Calculated properties

Sc3NiAu2Zn3 (space group P-62m) was studied in r2SCAN, where its formation energy equals -0.60 eV per atom.